DFT results

surface step cyclo[C(CH₂CH₃)(SiCl₃)CHCHCHCH]* → cyclo[C(CH₂CH₃)(SiCl₂)CHCHCHCH]* + Cl* on the Ru/Si-terminated CsCl-type RuSi(110) surface by harmonic transition-state theory on RPBE//rev-vdW-DF2 (remark: the reactant is unbound in this method, so this means little) → log10 of the forward rate constant in s⁻¹ (200 °C) -0.3, log10 of the forward rate constant in s⁻¹ (300 °C) 1.8, log10 of the forward rate constant in s⁻¹ (400 °C) 3.2
reaction Ru(EtCp)* → Ru(cyclo[C(CH2CH2)CHCHCHCH])* + H* on Ru(10-11) by harmonic transition-state theory on r2SCAN+rVV10//rev-vdW-DF2 (remark: the same calculation in rev-vdW-DF2 missed its lab check on barriers) → log10 of the forward rate constant in s⁻¹ (200 °C) 7.0, log10 of the forward rate constant in s⁻¹ (300 °C) 7.9, log10 of the forward rate constant in s⁻¹ (400 °C) 8.5, log10 of the backward rate constant in s⁻¹ (300 °C, per site at unit coverages) 4.5
AlH(CH₃)₂F(a) → Al(CH₃)₂F(a) + H(a) on the Al-terminated (110) face of Al₃Ta by harmonic transition-state theory on RPBE//rev-vdW-DF2 (remark: an earlier saddle may be higher; no saddle was found on the path) → log10 of the forward rate constant in s⁻¹ (200 °C) 7.2, log10 of the forward rate constant in s⁻¹ (300 °C) 8.0, log10 of the forward rate constant in s⁻¹ (400 °C) 8.6
decomposition of adsorbed SiClN(C(CH₃)(NCH(CH₃)₂))(CH(CH₃)₂) to adsorbed N,N'-diisopropylacetamidinate and adsorbed SiCl on the silicon-terminated (111) surface of NiSi₂, iPr-amd: N,N'-diisopropylacetamidinate by harmonic transition-state theory on r2SCAN+rVV10//rev-vdW-DF2 (remark: the same calculation in rev-vdW-DF2 missed its lab check on barriers; the barrier may be too low, as DFT didn't follow the whole path) → log10 of the forward rate constant in s⁻¹ (200 °C) 4.5, log10 of the forward rate constant in s⁻¹ (300 °C) 6.0, log10 of the forward rate constant in s⁻¹ (400 °C) 7.1, log10 of the backward rate constant in s⁻¹ (300 °C, per site at unit coverages) 5.8
dissociation of adsorbed PH₃ into adsorbed PH₂ and H on Rh(211) by harmonic transition-state theory on optB88-vdW//rev-vdW-DF2 (remark: the same calculation in rev-vdW-DF2 missed its lab check on barriers; the saddle is mainly another motion than the bond's breaking) → log10 of the forward rate constant in s⁻¹ (200 °C) 10.4, log10 of the forward rate constant in s⁻¹ (300 °C) 10.7, log10 of the forward rate constant in s⁻¹ (400 °C) 11.0, log10 of the backward rate constant in s⁻¹ (300 °C, per site at unit coverages) 3.1, log10 of the reaction probability per collision from the gas (300 °C) 0.0
reaction MoH2Cp2* + H* → MoHCp2* + H2* on Mo(110) by harmonic transition-state theory on optB88-vdW//rev-vdW-DF2 (remark: the same calculation in rev-vdW-DF2 missed its lab check on barriers; only an estimate, as no saddle converged) → log10 of the forward rate constant in s⁻¹ (200 °C, per site at unit coverages) -1.0, log10 of the forward rate constant in s⁻¹ (300 °C, per site at unit coverages) 1.9, log10 of the forward rate constant in s⁻¹ (400 °C, per site at unit coverages) 3.9, log10 of the backward rate constant in s⁻¹ (300 °C, per site at unit coverages) -6.7
the reaction NH3* + F* → NH2* + HF* on Si-terminated hexagonal MoSi2(10-11) by harmonic transition-state theory on RPBE//rev-vdW-DF2 → log10 of the forward rate constant in s⁻¹ (200 °C, per site at unit coverages) 0.8, log10 of the forward rate constant in s⁻¹ (300 °C, per site at unit coverages) 2.8, log10 of the forward rate constant in s⁻¹ (400 °C, per site at unit coverages) 4.3, log10 of the backward rate constant in s⁻¹ (300 °C, per site at unit coverages) 7.1
CHCCH(ads) → CHC(ads) + CH(ads) on CoSi₂(111) with Si termination by harmonic transition-state theory on RPBE//rev-vdW-DF2 → log10 of the forward rate constant in s⁻¹ (200 °C) -1.1, log10 of the forward rate constant in s⁻¹ (300 °C) 1.3, log10 of the forward rate constant in s⁻¹ (400 °C) 3.0, log10 of the backward rate constant in s⁻¹ (300 °C, per site at unit coverages) 10.3
reaction NH* + O* → OH* + N* on Sc/Si-terminated ScSi(010) (axes c < a < b) by harmonic transition-state theory on r2SCAN+rVV10//rev-vdW-DF2 (remark: the same calculation in rev-vdW-DF2 missed its lab check on barriers; the program warned about an electronic state; a lower minimum lies just before the saddle) → log10 of the forward rate constant in s⁻¹ (200 °C, per site at unit coverages) 11.4, log10 of the forward rate constant in s⁻¹ (300 °C, per site at unit coverages) 11.8, log10 of the forward rate constant in s⁻¹ (400 °C, per site at unit coverages) 12.1
the reaction Al(N(CH3)2)2(Cp)* → Al(N(CH3)2)(Cp)* + N(CH3)2* on Al-terminated θ-CuAl2(001) by harmonic transition-state theory on RPBE//rev-vdW-DF2 → log10 of the forward rate constant in s⁻¹ (200 °C) 7.4, log10 of the forward rate constant in s⁻¹ (300 °C) 8.5, log10 of the forward rate constant in s⁻¹ (400 °C) 9.3, log10 of the backward rate constant in s⁻¹ (300 °C, per site at unit coverages) 6.1, log10 of the reaction probability per collision from the gas (300 °C) -4.0
H loss from AlH(N(CH₃)₂)* to form Al(N(CH₃)₂)* + H* on IrAl(110) (Al/Ir-terminated) by harmonic transition-state theory on rev-vdW-DF2 (remark: this method missed its lab check on barriers; a bond is so stretched that an adsorbate may be little more than its pieces) → log10 of the forward rate constant in s⁻¹ (200 °C) 12.2, log10 of the forward rate constant in s⁻¹ (300 °C) 12.4, log10 of the forward rate constant in s⁻¹ (400 °C) 12.5
ligand dissociation step on Ir(211) (BH₂OC(CF₃)(CHC(CF₃)(O))* → hfac* + BH₂*), hfac: hexafluoroacetylacetonate by harmonic transition-state theory on optB88-vdW//rev-vdW-DF2 (remark: the same calculation in rev-vdW-DF2 missed its lab check on barriers; a bond is so stretched that an adsorbate may be little more than its pieces; a lower path, on which other bonds change too, may exist; the barrier may be far too high, as the path may not begin at the reactant's lowest pose; further bonds break past the saddle) → log10 of the forward rate constant in s⁻¹ (200 °C) 3.9, log10 of the forward rate constant in s⁻¹ (300 °C) 5.4, log10 of the forward rate constant in s⁻¹ (400 °C) 6.5